crystal; space group; theory; volume [Å3/atom]
TlSrCl3; Pnma; r²SCAN+rVV10; 31.2
tetragonal Mg₂CdZnTe₄; No. 82; r²SCAN; 32.9
orthorhombic Sm₂Te₃; No. 62; r²SCAN; 32.0
monoclinic Nb₅V₇O₃₀; No. 3; r²SCAN+rVV10; 12.6
trigonal Mg₆V₂O₉; No. 162; r²SCAN+U; 9.7
SD-Li₂PO₂N; -; r²SCAN; 9.5
triclinic Cs₂₄Sn₇Sb₂Te₂₃; No. 1; HSEsol; 45.9
monoclinic PtAl₇F₂₄; No. 12; r²SCAN; 11.8